DFT results

| crystal | space group | case | method | remark | density of states within about 0.2 eV of the Fermi level [states/eV per atom] |
|---|---|---|---|---|---|
| GeTaCSn | #156 | - | LAK | - | 0.613 |
| tistarite (titanium(III) oxide) | - | -1% uniaxial strain along [11-20] | DFT-LDA | doubtful | 0.442 |